Crystal & System & Method & Remark & Result \\
\hline
a free-standing (100) film of 6 cation layers cut from antipolar orthorhombic (Pbca) HfO2 & indexed on a 10.0 × 5.2 × 5.0 Å cell, with 2 × (O replaced by NH) on each face per 26 Å² cell & r²SCAN+rVV10 & not checked against measurements & cation interlayer distance d_1,2, counted from the surface and averaged over the two sides of the slab 2.169 Å; cation interlayer distance d_2,3, counted from the surface and averaged over the two sides of the slab 2.680 Å; cation interlayer distance d_3,4, counted from the surface and averaged over the two sides of the slab 2.296 Å \\
free-standing ZrO$_{2}$ slab (parent phase: polar orthorhombic Pca21, orientation: (001), cation layers: 4) & polar c axis, bare surfaces, positive and negative faces defined by the polarization before relaxation & r²SCAN+rVV10 & not checked against measurements; the film left that phase as it relaxed, and what it became depends on the search & vertical distance from cation layer 1 to cation layer 2, counted from the surface with positive bound charge 2.671 Å; vertical distance from cation layer 2 to cation layer 3, counted from the surface with positive bound charge 2.672 Å; vertical distance from cation layer 3 to cation layer 4, counted from the surface with positive bound charge 2.672 Å \\